Computed values

[PBE+U] Ca3 Ir1 Ni1 O7 [No. 107]: largest spin moment on one atom = 1.400 μB